DFT results

[LAK on r2SCAN geometries] non-crystalline InGaZnO4, Zn atom (bonded to 4 O at 1.96 to 2.07 Å), defect-free, quenched sample 7 (remark: such values missed their lab check; a learned potential made the glass): quadrupole coupling C_Q of ⁶⁷Zn = 24.0 MHz
[r2SCAN+rVV10] an adatom of S on free-standing monolayer 1T-SnS2 (remark: not checked against measurements): binding energy of the free neutral atom to the sheet (positive if bound) = 2.12 eV
[ωB97M-V//ωB97X-D3(BJ)] silylation channel of the gas-phase ZnCl2 + SiH2Cl2 reaction leading to Zn(SiHCl2)Cl + HCl (remark: not checked against measurements): activation enthalpy at 298 K (from separated reactants, singlet path) = 176.6 kJ/mol
[ωB97M-V//ωB97X-D3(BJ)] gas-phase dissociative electron attachment e⁻ + ZnH(OMe) → Zn(OMe)⁻ + H (remark: not checked against measurements): thermochemical threshold energy at 0 K = 1.79 eV
[DFT-PBEsol] antipolar orthorhombic (Pbca) ZrO2 with Al on 6.25% of the cation sites and compensating vacancies on 1.56% of the O sites, clamped to the polar phase's (111) plane at -3% biaxial strain, in its own lowest orientation, one quasi-random Zr30Al2O63 cell (remark: not checked against measurements): shortest edge of the pseudocubic cell = 4.981 Å, middle edge of the pseudocubic cell = 5.029 Å, longest edge of the pseudocubic cell = 5.163 Å
[r2SCAN + Boltzmann transport with electron-phonon scattering] ThCr2Si2-type Co2ScSi2 (remark: this method missed its lab check): phonon-limited resistivity at 295 K (along a) = 18.8 μΩ cm, phonon-limited resistivity at 295 K (along c) = 9.02 μΩ cm, phonon-limited resistivity at 295 K (from the conductivity's mean over directions) = 13.8 μΩ cm, electron mean free path at 295 K, as ρλ over the phonon-limited resistivity = 10.2 nm
[rev-vdW-DF2 on r2SCAN+rVV10 geometries] single Ru atom on free-standing monolayer 1H-MoS2 doped with O at both S sites of one column (remark: the same calculation in r2SCAN+rVV10 missed its lab check): energy relative to the free atom (at the transition state for passing through) = -0.39 eV, energy relative to an adatom on the pristine sheet (at the transition state for passing through) = 2.80 eV
[B2GP-PLYP-D3(BJ)//ωB97X-D3(BJ)] gaseous InCl2(OEt), name: dichloro(ethoxo)indium (remark: not checked against measurements): vertical ionization energy = 10.36 eV, vertical electron affinity = 0.80 eV, adiabatic electron affinity = 2.08 eV, anion vertical detachment energy = 3.23 eV
[ωB97X-D3(BJ)] gaseous XeF⁺, singlet, cation of: xenon monofluoride: Xe-F distance = 1.855 Å
[LC-ωPBE-D3(BJ)/SMD//B3LYP-D4 with no outer waters] aqueous conversion of [Cu(C2H8N2)(H2O)]⁺ (distorted trigonal planar, singlet, ligand bound by 2 amine N) to [Cu(C2H8N2)(H2O)2]⁺ (T-shaped, singlet, ligand bound by 1 amine N), balanced by liquid water; ligand, in any protonation state: ethylenediamine (remark: not checked against measurements): standard Gibbs energy change at 25 °C = 31.3 kJ/mol
[ωB97X-D3(BJ)] gaseous (CF3CO)2O⁻, doublet, anion of: trifluoroacetic anhydride: zero-point energy = 1.372 eV
[HSE06 on r2SCAN geometries] amorphous oxide with a metal composition of In:Ga:Zn = 3:1:1, In atom (bonded to 6 O; 3.46 Å from the defect) at an O vacancy holding one H (charge -1; as H on metal; the missing O was bonded to 2 In and 2 Zn; nearest metals Ga at 1.6 Å, In at 1.6 Å, Zn at 2.1 Å, Ga at 3.2 Å and Zn at 3.4 Å) (remark: such values missed their lab check, which had only other elements; a learned potential made the glass; it may ionize in a larger cell; metals trap two of the electrons, and in HSE06 such forms are almost never as stable as charge +1): quadrupole coupling C_Q of ¹¹⁵In = -251 MHz
[rev-vdW-DF2//r2SCAN+rVV10] CF adsorbed on α-quartz SiO2(0001) with 9.7 geminal silanols per nm², coverage 0.70 per nm², intact (remark: the same calculation in r2SCAN+rVV10 missed its lab check; at best metastable, as a reacted form is lower in r2SCAN+rVV10): adsorption energy (negative if bound) = -0.43 eV
[HISS] Si dangling bond (backed by three O) near the interface of SiO2 on Si(001) under 1.5% biaxial compression, 3.3 Å into the amorphous SiO2 from interface 2 (remark: one site in one model; the same calculation in HSE06 missed its lab check): transition level above valence band of Si (+1/0) = 0.19 eV
[r2SCAN+rVV10] Ru(0001), with a quarter layer of O in hcp hollows (2×2), surface Ru atom (bonded to O and 9 Ru, and to In of the adsorbate; 1.2 Å below the adsorbate-free surface's top heavy atom; one of 3 alike) beside intact adsorbed InCl3, coverage 0.99 per nm² (remark: partly dissociated, with a bond stretched by over 18%; at best metastable, as a reacted form is lower): bond length Ru-O = 2.00 Å, shortest bond length Ru-Ru = 2.56 Å, longest bond length Ru-Ru = 2.85 Å, bond length Ru-In (to the adsorbate) = 2.90 Å
[DFT-PBEsol] molybdenum (Mo) (space group Im-3m, No. 229), ledge along [-111] on the (211)-oriented surface, unreconstructed, one layer high, from the vicinal (734) surface with terraces 15.5 Å wide, for the Mo atom with 10 neighbours within 3.25 Å: outward displacement from the bulk site (normal to the vicinal surface) = -0.09 Å, mean change in its bond lengths from the bulk = -1.7 %, centre of its occupied d states (relative to the Fermi level) = -2.39 eV
[DFT-HSE06] α-Al2O3 (space group R-3c), interstitial Mo, in its lowest form at each charge (remark: the supercell may bias an open shell's anisotropy; not checked against measurements): transition level above the valence band top at a hydrostatic volume change of -1.5% (+2/+1) = 5.052 eV, transition level above the valence band top at a hydrostatic volume change of +1.5% (+2/+1) = 5.117 eV, transition level above the valence band top at -2% biaxial strain in the (001) plane (+2/+1) = 4.981 eV, transition level above the valence band top at +2% biaxial strain in the (001) plane (+2/+1) = 4.922 eV, transition level above the valence band top at -1% strain under uniaxial stress along [100] in the most favourable orientation (+2/+1) = 5.057 eV, transition level above the valence band top at +1% strain under uniaxial stress along [100] in the most favourable orientation (+2/+1) = 5.042 eV
[DFT-r2SCAN] In-Ga-O in the amorphous phase (In:Ga at. ratio 1:5), Ga atom (bonded to 5 O; 3.97 Å from the defect) at an O vacancy holding one H (charge -1; as H on metal; the missing O was bonded to 3 Ga; nearest metals Ga at 1.6 Å, In at 1.8 Å, Ga at 2.1 Å, Ga at 3.1 Å and Ga at 3.4 Å) (remark: not checked against measurements; a learned potential made the glass; metals trap two of the electrons, and in HSE06 such forms are almost never as stable as charge +1; without the cell's charged background, about 0.2 eV higher per unit of positive charge; with the core hole its sign may differ): initial-state Ga 1s binding-energy shift (relative to its element's mean in the defect-free film) = 0.08 eV, initial-state Ga 1s binding-energy shift (relative to the same atom without the defect) = -0.18 eV
[DFT-HSE06] diamond cubic Si (space group Fd-3m), Ni on Si's site, net spin 1 μB at charge -1 and 2 μB at charge -2 (remark: the spin is unsure): transition level above valence band (-1/-2) = 1.01 eV, transition level below conduction band (-1/-2) = 0.13 eV; vs measured: Si (Fd-3m): defect level above the valence band 0.76 eV (for Ni, acceptor, second of two levels), defect level below the conduction band 0.08 eV (for Ni, double acceptor, substitutional Ni, activation energy, DLTS)
[PBEsol (partly with r2SCAN force constants) + T-matrix and Boltzmann transport] wurtzite ZnO (space group P63mc), N on O's site, charge -1, no free-carrier scattering, 1e20 defects/cm³, averaged over directions (remark: the same calculation in r2SCAN missed its lab check on dopants that give free carriers; the defect's scattering is probably a little low): reduction of the lattice thermal conductivity at 300 K = 5.3 %, added thermal resistivity at 300 K = 1.2 m K/kW
[rev-vdW-DF2] cyclic CH(SiH)CHCHCHCH adsorbed on the Si-terminated TiSi(210) surface (lattice parameters b < c < a): net Bader charge on the adsorbate = -0.42 e, work function change on adsorption (one adsorbate per 0.97 nm²) = -0.45 eV, highest harmonic wavenumber of the adsorbate = 3128 cm-1
[r2SCAN+rVV10] (Zn, Si)-codoped w-GaN with Zn on 12.5% and Si on 12.5% of cation sites, stress-free, one quasi-random Ga36Zn6Si6N48 cell, uniform polarization reversal through the layered hexagonal structure (remark: not checked against measurements): switching barrier = 464.6 meV per formula unit, energy of the reversed state relative to the start, with the dopants left in place = 1.1 meV per formula unit, spontaneous polarization (half the charge switched along c) = 136.4 μC/cm²
[HSE06 on r2SCAN geometries] amorphous oxide with a metal composition of In:Ga:Zn = 1:3:6, H atom (neighbours Zn at 1.72 Å (which has 3 O), Zn at 1.76 Å (3 O); nearest O at 2.48 and 2.79 Å) at an O vacancy holding two H (charge +1; as two H on metals; the missing O was bonded to 4 Zn; nearest metals Zn at 1.8 Å, Zn at 2.1 Å, Zn at 2.5 Å, Zn at 2.8 Å and Ga at 3.4 Å) (remark: a learned potential made the glass; the structure isn't a minimum in HSE06; this form is never the stable one in HSE06): net s spin on the atom (in its PAW sphere) = 0.102 electrons
[DFT-HSE06] monoclinic hafnium dioxide (space group P21/c, No. 14), N–H defect pair (N_O–H_i), on the O site with 3 Hf neighbours at a mean 2.08 Å, net spin 1 μB at charge +3 and 0 μB at charge +2, in a metastable form at charge +3 (remark: it has rearranged away from the named sites; one charge is never the lowest (negative U); the pair isn't bound at some charges; such energies were too low in their lab check): vertical emission energy if radiative (electron capture at charge +3) = 3.72 eV
[r2SCAN+rVV10] tetragonal (P42/nmc) Hf0.5Zr0.5O2 doped with 6.25 at.% Si (cation basis), clamped to the polar phase's (001) plane at 0% biaxial strain, in its own lowest orientation, one quasi-random Hf15Zr15Si2O64 cell (remark: this method missed its lab check; the tetragonal cell is distorted, and is tetragonal only on average; linear only in small fields): mean static permittivity (at fixed strain) = 30.6, static permittivity normal to the film (at fixed strain, with its fourfold axis in the film's plane) = 34.8, lowest principal static permittivity (at fixed strain) = 19.0, middle principal static permittivity (at fixed strain) = 31.1, highest principal static permittivity (at fixed strain) = 41.8
[LAK on r2SCAN geometries] Ga-Zn-O in the amorphous phase (Ga:Zn at. ratio 1:1), Zn atom (bonded to 4 O; 3.83 Å from the defect) at an O vacancy (charge 0; the missing O was bonded to 2 Ga and 2 Zn; nearest metals Ga at 1.4 Å, Ga at 1.6 Å, Zn at 2.3 Å, Zn at 2.8 Å and Zn at 2.9 Å) (remark: such values missed their lab check; a learned potential made the glass): quadrupole coupling C_Q of ⁶⁷Zn = -17.5 MHz
[r2SCAN (VASP)] SiC (space group P63mc), V on Si's site at the triple Shockley stacking fault (5,3) on (0001), 4H polytype, Zhdanov numbers counted towards the Si face, charge +1: Bader charge of V (on the site nearest the fault plane) = 1.7 e, shortest V-C distance (on the site nearest the fault plane) = 1.920 Å, displacement of V off its site (on the site nearest the fault plane) = 0.00 Å, Bader charge of V (far from the fault) = 1.7 e, shortest V-C distance (far from the fault) = 1.923 Å, displacement of V off its site (far from the fault) = 0.04 Å
[ωB97M-V//PBE0-D3(BJ)] gas-phase reaction Si3H8 + HF → SiH2(SiH3)F + SiH4 (remark: not checked against measurements; the barrier from the reactants' complex may be much higher): activation enthalpy at 298 K (one step, from separated reactants) = 143.1 kJ/mol, Gibbs energy of activation at 298 K and 1 bar (one step, from separated reactants) = 184 kJ/mol, Gibbs energy of activation at 500 K and 1 bar (one step, from separated reactants) = 212 kJ/mol, Gibbs energy of activation at 700 K and 1 bar (one step, from separated reactants) = 240 kJ/mol
[RPBE//rev-vdW-DF2] Cp adlayer on aluminum-terminated Al3Ti(110), 1.87 nm² cell (remark: not checked against measurements; lies above a mixture of thinner and denser layers in rev-vdW-DF2): mean formation energy per adsorbate (4.8 per nm², against CH4(g) and H2(g)) = 7.38 eV
[PBEsol ΔSCF on r2SCAN+rVV10 geometries] amorphous Si3N4 bearing 4.3 NH2 groups and 4.3 NH groups per square nanometer, N atom (bonded to 2 H and N; donating an H bond to N) of intact adsorbed N2H4, coverage 0.86 per nm² (remark: not checked against measurements; one small patch, and a learned potential made the glass; the surface is metastable, as it has a lower form): core-level N 1s binding-energy shift (relative to N bonded to 2 H and N in gaseous N2H4) = -1.59 eV
[DFT-r2SCAN] NiAl (CsCl-type) Σ7(321)[-111] STGB with Si substituted for Ni, 1.09 solute atoms per nm²: shortest Si-Ni distance = 2.33 Å, shortest Si-Al distance = 2.46 Å, Bader charge of the Si solute = -1.11 e, expansion normal to the boundary, relative to the clean one = 0.10 Å
[ωB97X-D3(BJ)] gas-phase reaction MoOF4 + cyclo[OSiH2OSiH2OSiH2] → MoO(OSiH2OSiH2OSiH2F)F3, second reactant: a molecular model of a siloxane ring of three Si; surface modeled: silica: Mo-F distance (reacting bond in the first reactant) = 1.84 Å, Mo-F Mayer bond order (reacting bond in the first reactant) = 0.90, Hirshfeld charge on the Mo in the first reactant = 1.13 e, Si-O distance (reacting bond in the second reactant) = 1.64 Å, Si-O Mayer bond order (reacting bond in the second reactant) = 1.11, Hirshfeld charge on the Si at the reaction site in the second reactant = 0.51 e